compound	symmetry	case	measured	theory	result
BaAg7Zn5	Cm	-	-	PBEsol	unit-cell edge length a 10.72 Å; unit cell dimension b 9.384 Å; c-axis length 5.170 Å
Cu8Sn	I4/mmm	-	-	r2SCAN	unit-cell edge length a 7.799 Å; c-axis length 3.725 Å; volumetric mass density 9.193 g/cm3; average nearest-neighbor distance 2.509 Å; shortest interatomic distance 2.478 Å
Mn3Fe4Pd3Ni4	P4mm	-	-	PBEsol	unit-cell edge length a 2.649 Å; c-axis length 24.48 Å
TaNbNi	Fmmm	-	-	r2SCAN	unit-cell edge length a 4.851 Å; unit cell dimension b 8.676 Å; c-axis length 8.852 Å; volumetric mass density 11.86 g/cm3; average nearest-neighbor distance 2.561 Å; shortest interatomic distance 2.426 Å
AgAlS2 (silver aluminum sulfide)	P3m1	Te-for-S substitution (4-fold site), doped with 5.56% tellurium	-	HSE06	unit-cell edge length a 3.554 Å; c-axis length 6.915 Å; ⟨dNN⟩ (dopant site, 4-fold coordination) 2.607 Å; relative variation of the volume per atom 2.813 %
MgSnP	R-3m	-	-	r2SCAN	unit-cell edge length a 4.465 Å; c-axis length 27.49 Å; volumetric mass density 3.652 g/cm3; average nearest-neighbor distance 2.545 Å; shortest interatomic distance 2.512 Å
fluorite calcium fluoride	-	-	a = 5.463 Å (cubic, 300 K)	PBEsol	unit-cell edge length a 5.426 Å
HfZrAsP	P63mc	Se substituting for P, 1 in 8	-	r2SCAN	unit-cell edge length a 3.753 Å; c-axis length 12.61 Å; ⟨dNN⟩ (dopant site, 6-fold coordination) 2.691 Å; relative variation of the volume per atom 0.743 %